Simulation summary

Task: estimate the r²SCAN result for cubic Zr6AlGe (zirconium aluminum germanide) in F4_132.
Answer: maximum on-site magnetic moment 0.11 μB, μ0M 0.09 T, absolute spin polarisation at the Fermi level 9 % and energetic preference for ferromagnetism over the lowest-lying alternative ordering 5 meV per magnetic atom

Q: What does r2SCAN+U give for Ti2Si2O7 in C2/c?
A: The maximum on-site magnetic moment is 0.71 μB, the μ0M is 0.00 T and the energetic preference for ferromagnetism over the lowest-lying alternative ordering is -3 meV per magnetic atom.

Q: What does r2SCAN+rVV10 give for monoclinic BiCuVO6 (bismuth copper vanadium oxide) in Pc?
A: The maximum on-site magnetic moment is 0.66 μB, the μ0M is 0.00 T and the energetic preference for ferromagnetism over the lowest-lying alternative ordering is -6 meV per magnetic atom.

Task: estimate the r2SCAN+U result for rhombohedral Mg2FeReO6 (magnesium iron rhenium oxide) in R3.
Answer: maximum on-site magnetic moment 3.84 μB, μ0M 0.34 T, absolute spin polarisation at the Fermi level 100 % and energetic preference for ferromagnetism over the lowest-lying alternative ordering 53 meV per magnetic atom

Task: estimate the r²SCAN result for orthorhombic intermetallic Co4Ni3Rh9Al8 in Pmma (remark: the magnetic order is undecided).
Answer: maximum on-site magnetic moment 2.00 μB, μ0M 0.40 T, absolute spin polarisation at the Fermi level 53 % and energetic preference for ferromagnetism over the lowest-lying alternative ordering 0.0 meV per magnetic atom

Task: estimate the r²SCAN result for monoclinic CrIrO5 (chromium iridium oxide) in C2.
Answer: maximum on-site magnetic moment 1.03 μB, μ0M 0.00 T, absolute spin polarisation at the Fermi level 0.00 % and energetic preference for ferromagnetism over the lowest-lying alternative ordering -6 meV per magnetic atom

Q: What does r²SCAN give for Ti2ReO6 in Pbcn?
A: The maximum on-site magnetic moment is 0.98 μB, the μ0M is 0.00 T and the energetic preference for ferromagnetism over the lowest-lying alternative ordering is -161 meV per magnetic atom.

Task: estimate the GGA-PBEsol result for orthorhombic Co2Ni2PdAs (cobalt nickel palladium arsenide) in Cmcm (remark: the magnetic order is undecided).
Answer: maximum on-site magnetic moment 1.72 μB, μ0M 0.62 T, absolute spin polarisation at the Fermi level 54 % and energetic preference for ferromagnetism over the lowest-lying alternative ordering 1 meV per magnetic atom

Q: What does r²SCAN give for orthorhombic CsNiO2 (cesium nickel oxide) in Cmce?
A: The maximum on-site magnetic moment is 1.68 μB, the μ0M is 0.00 T and the energetic preference for ferromagnetism over the lowest-lying alternative ordering is -142 meV per magnetic atom.

Q: What does HSE give for rhombohedral TlMg2OsO6 (thallium magnesium osmium oxide) in R-3?
A: The maximum on-site magnetic moment is 1.38 μB, the μ0M is 0.00 T and the energetic preference for ferromagnetism over the lowest-lying alternative ordering is -42 meV per magnetic atom.

Q: What does HSE give for NaAgFe2S4 in Pc?
A: The maximum on-site magnetic moment is 3.72 μB, the μ0M is 0.00 T and the energetic preference for ferromagnetism over the lowest-lying alternative ordering is -361 meV per magnetic atom.

Task: estimate the r2SCAN+U result for monoclinic K4Fe12O19(OH)2 in C2/m.
Answer: maximum on-site magnetic moment 3.97 μB, μ0M 0.00 T and energetic preference for ferromagnetism over the lowest-lying alternative ordering -267 meV per magnetic atom

Task: estimate the r²SCAN result for MoMnGa8 in Pm-3m.
Answer: maximum on-site magnetic moment 1.28 μB, μ0M 0.04 T, absolute spin polarisation at the Fermi level 44 % and energetic preference for ferromagnetism over the lowest-lying alternative ordering 4 meV per magnetic atom

Task: estimate the r2SCAN+rVV10 result for monoclinic Mn2Sc2S5 (manganese scandium sulfide) in P2_1.
Answer: maximum on-site magnetic moment 4.29 μB, μ0M 0.00 T and energetic preference for ferromagnetism over the lowest-lying alternative ordering -30 meV per magnetic atom

Q: What does r²SCAN give for NdMnN2 in Pmmn (remark: 4f moments left out)?
A: The maximum on-site magnetic moment is 2.90 μB, the μ0M is 0.00 T and the energetic preference for ferromagnetism over the lowest-lying alternative ordering is -245 meV per magnetic atom.

Q: What does r²SCAN give for hexagonal intermetallic Ni5Zn in P6_3/mcm?
A: The maximum on-site magnetic moment is 0.63 μB, the μ0M is 0.48 T, the absolute spin polarisation at the Fermi level is 64 % and the energetic preference for ferromagnetism over the lowest-lying alternative ordering is 32 meV per magnetic atom.

Q: What does r2SCAN+U give for orthorhombic YCrO3?
A: The maximum on-site magnetic moment is 2.38 μB, the μ0M is 0.00 T and the energetic preference for ferromagnetism over the lowest-lying alternative ordering is -25 meV per magnetic atom.
When it is measured, the ordered moment is 2.96 μB (for Cr, 4.2 K).

Task: estimate the r2SCAN+rVV10 result for triclinic IrV2O7 (iridium vanadium oxide) in P-1.
Answer: maximum on-site magnetic moment 0.42 μB, μ0M 0.11 T, absolute spin polarisation at the Fermi level 74 % and energetic preference for ferromagnetism over the lowest-lying alternative ordering 8 meV per magnetic atom

Q: What does r²SCAN give for orthorhombic intermetallic Mn4Ni3Cu8Au in Amm2?
A: The maximum on-site magnetic moment is 3.84 μB, the μ0M is 0.00 T, the absolute spin polarisation at the Fermi level is 0.00 % and the energetic preference for ferromagnetism over the lowest-lying alternative ordering is -47 meV per magnetic atom.

Task: estimate the r2SCAN+U+rVV10 result for triclinic CuFeO(OH)F2 in P1.
Answer: maximum on-site magnetic moment 3.95 μB, μ0M 0.00 T and energetic preference for ferromagnetism over the lowest-lying alternative ordering -66 meV per magnetic atom

Q: What does r2SCAN+U+rVV10 give for trigonal MnGeTeO6 in P321 (remark: the magnetic order is undecided)?
A: The maximum on-site magnetic moment is 4.18 μB, the μ0M is 0.20 T and the energetic preference for ferromagnetism over the lowest-lying alternative ordering is -5 meV per magnetic atom.

Task: estimate the r²SCAN result for tetragonal Ta2Fe4AlSi (tantalum iron aluminum silicide) in P4/mmm.
Answer: maximum on-site magnetic moment 1.18 μB, μ0M 0.00 T, absolute spin polarisation at the Fermi level 0.00 % and energetic preference for ferromagnetism over the lowest-lying alternative ordering -57 meV per magnetic atom

Task: estimate the SCAN result for MnCr2VTe6 in R-3.
Answer: maximum on-site magnetic moment 4.15 μB, μ0M 0.55 T, absolute spin polarisation at the Fermi level 91 % and energetic preference for ferromagnetism over the lowest-lying alternative ordering 47 meV per magnetic atom

Q: What does r²SCAN give for tetragonal Ba3Tc2O7 (barium technetium oxide) in I4/mmm?
A: The maximum on-site magnetic moment is 1.52 μB, the μ0M is 0.00 T and the energetic preference for ferromagnetism over the lowest-lying alternative ordering is -333 meV per magnetic atom.